Computed values

Formula & Space group & System & Method & Remark & Result \\
\hline
monoclinic TaBiBa$_2$O$_6$ & - & $\mathrm{Ba_{Bi}}$ & r2SCAN with HSE06 band edges & The perfect crystal gains by a distortion that a defect or a carrier set off in another calculation, so it is probably unstable at 0 K, and these numbers are for the undistorted form & number of unpaired electrons (q = 0) 1; number of unpaired electrons (q = -1) 0.00 \\
ScPtGa & Pnma & (210) surface, ending in Pt over Sc & r²SCAN & - & vacuum work function 4.0 eV \\
AlB2-type ZrB2 & P6/mmm & dilute O solute on B's site & r²SCAN & - & solution energy at the solubility limit 5.50 eV; change in volume on solute incorporation 5.2 Å³ per solute atom; strongest impurity–vacancy binding energy (vacancy on a neighbouring site) 2.39 eV \\
N$_2$H$_8$PaF$_7$(001) surface & #14 & half a layer of H termination above H, from the bulk band edges & HSE & - & electron affinity (EA) 2.7 eV \\
Hf$_7$Ca$_2$O$_{16}$ & #148 & $\mathrm{O_{i}}$ & r2SCAN with HSE06 band edges & - & number of unpaired electrons (q = +2) 0.00; number of unpaired electrons (q = +1) 1; number of unpaired electrons (q = 0) 0.00; number of unpaired electrons (q = -2) 0.00 \\
Os$_2$LaSi$_2$(103) surface & #139 & Os termination above Si & r²SCAN & - & outward shift δz of outer Os atoms with respect to mid-slab -0.20 Å \\
TeOF2 & P21 & O vacancy, site 2a at 0.2 0.54 0.94, in the growth that favours it most & r2SCAN+rVV10 with HSE06 band edges & further charges may be stable & E$_f$(q = +2, E$_F$ = E$_{VBM}$) -4.73 eV; E$_f$(q = +1, E$_F$ = E$_{VBM}$) -1.13 eV; E$_f$(q = 0, E$_F$ = E$_{VBM}$) 1.18 eV \\
PdF$_4$ & #43 & $\mathrm{Pd_{i}}$, at the chemical potentials of the host's decomposition phases & r2SCAN with HSE06 band edges & further charges may be stable & defect formation energy E^f for a mid-gap Fermi level 2.14 eV \\